DFT results

With r2SCAN, we obtain for Ca4Au3Ga in Pmm2 an energy of formation of -0.8 eV/atom.

Calculations on Fe2Pd6Cu in Fmmm with r2SCAN yield an energy of formation of -0.2 eV/atom.